Simulation summary

compound	space group	method	mean atomic volume [Å^3/atom]
HfTiSi4	F222	r2SCAN	15.0